r²SCAN run on Pt2Te3 [R-3c], gold dopant on a platinum site, 1 in 12 finished: length of lattice vector a = 6.937 Å, cell parameter along the c axis = 18.20 Å, mean dopant-site bond length (CN = 6) = 2.856 Å, relative variation of the volume per atom = 0.846 %
optPBE-vdW run on Sc6WSb2 [P31m], magnesium dopant on a scandium site (11-fold site), 1 in 18 finished: calculated HOMO-LUMO gap = 0.000 eV
r²SCAN run on La2Ni2GeSi [P4mm], copper dopant on a silicon site, 1 in 4 finished: near-Fermi-level density of states (DOS, window half-width ≈ 0.4 eV) = 0.714 states/eV per atom
PET-MAD-S 1.6 (machine-learned potential) run on Zr3NbCu2 [P4/mmm] (remark: without LO-TO splitting) finished: highest Γ-point phonon frequency = 218 cm^-1
HSE12s run on RhClI2, Se substituting for I in a sheet, 1 in 16 finished: conduction band minimum below the vacuum level = 5.04 eV
PET-MAD-S 1.6 (machine-learned potential) run on MgRh3In2 [P4/mmm], (110) surface, 9.0 Å film finished: surface formation energy = 1.51 J m-2
GGA-PBEsol run on AuCu [Pmma], neutral gold vacancy, 32-atom cell finished: near-Fermi-level density of states (DOS, window half-width ≈ 0.4 eV) = 0.293 states/eV per atom
r²SCAN run on MnAu4Zn3 [P4/mmm] (remark: not the ground state) finished: volume per atom = 15.9 Å³ per atom
r²SCAN run on VNbO4 [Pmma], tantalum dopant on a niobium site, 1 in 4 finished: length of lattice vector a = 3.931 Å, length of lattice vector b = 6.218 Å, cell parameter along the c axis = 8.794 Å, mean dopant-site bond length (CN = 5) = 1.946 Å, relative variation of the volume per atom = 0.127 %
HSE06 run on Y5Ni2Bi [Fmmm] finished: near-Fermi-level density of states (DOS, window half-width ≈ 0.4 eV) = 0.762 states/eV per atom
r²SCAN run on Mg2SnSiAs4 [I-4], (100) surface, 12.0 Å film finished: conduction band minimum below the vacuum level = 3.77 eV
r²SCAN run on TiMn2S6 [P-3m1] finished: max. atomic spin moment ms = 3.135 Bohr magnetons
GGA-PBEsol run on Y5Pd4Ga [P4/mmm] (remark: without LO-TO splitting) finished: highest Γ-point phonon frequency = 187 cm^-1
r²SCAN run on Nb2NiAl3 [P63/mmc] finished: calculated energy gap = 0.00 eV
HSE06 run on Cs2SrPb2Se4 [C2/m], neutral selenium vacancy (7-fold site), 27-atom cell finished: calculated widest band gap in the vicinity of the Fermi level = 0.882 eV, calculated HOMO-LUMO gap = 0.842 eV
rev-vdW-DF2 run on BiSbSSeTe [Pm] finished: energy relative to the composition-weighted average of Sb2SSeTe and Bi2SSeTe in their P21/m forms = 1.405 meV atom⁻¹
optPBE-vdW run on Ba2Cu3O5 [Cmmm], (100) surface, 5.9 Å film finished: E_vac − EF = 3.79 eV
r²SCAN run on B2 DyAl finished: enthalpy of formation = -0.20 eV per atom
HSE06 run on Sc2Ti2Sn2O [I4/mmm], neutral O vacancy, 35-atom cell finished: near-Fermi-level density of states (DOS, window half-width ≈ 0.4 eV) = 0.684 states/eV per atom
r²SCAN run on RbScO2 [I-42d], titanium dopant on a scandium site, 1 in 8 finished: net spin magnetisation per cell = 1 Bohr magnetons, max. atomic spin moment ms = 0.533 Bohr magnetons
LDA run on Ni2GeS4 [Fd-3m] finished: near-Fermi-level density of states (DOS, window half-width ≈ 0.4 eV) = 0.626 states/eV per atom
rev-vdW-DF2 run on TaPd2 [Immm], (010) surface, 5.8 Å film finished: E_vac − EF = 4.61 eV
PET-OMat-S (machine-learned potential) run on AgHg2AlS4 [I-42m] finished: incompressibility = 55 GPa
HSE06 run on Rb2VCl4Br2 [I4/mmm] finished: max. atomic spin moment ms = 1.094 Bohr magnetons
r²SCAN run on TiFeIrGa [F-43m], (110) surface, 6.3 Å film (remark: doubtful) finished: surface formation energy = 2.07 J m-2
HSE06 run on Y2NiGe3 [P6/mmm], neutral nickel vacancy, 24-atom cell finished: near-Fermi-level density of states (DOS, window half-width ≈ 0.4 eV) = 0.290 states/eV per atom
r2SCAN+rVV10 run on KIrF6 (potassium hexafluoroiridate(V)) [R-3m], (11-20) surface, 7.6 Å film finished: surface formation energy = 0.19 J m-2
LDA run on TiMo3Te8 [Pmm2], neutral Mo-on-Te antisite (site 4 of 4), 24-atom cell, from the pure elements (remark: doubtful: it includes the strain energy of another functional's geometry) finished: ΔEf = 4.20 eV
r²SCAN run on ReSSe [I-4m2], neutral hydrogen interstitial defect, 24-atom cell (remark: doubtful) finished: net spin magnetisation per cell = 0.004 Bohr magnetons, max. atomic spin moment ms = 0.001 Bohr magnetons
MACE-MPA-0 (machine-learned potential) run on Fe3Ir [Fm-3m] finished: volume per atom = 12.9 Å³ per atom
HSE06 run on V4InC2As [P-6m2] finished: calculated energy gap = 0.00 eV
LDA run on MgPt2 [I41/amd], Zn substituting for Mg, 1 in 8 finished: near-Fermi-level density of states (DOS, window half-width ≈ 0.4 eV) = 0.489 states/eV per atom